Task: estimate the MACE-MPA-0 (machine-learned potential) result for Ta3Mo in P4/nmm.
Answer: cell volume per atom 18 Å³/atom

Q: What does LDA give for AgAlSeS in I2_12_12_1?
A: The cell volume per atom is 22 Å³/atom.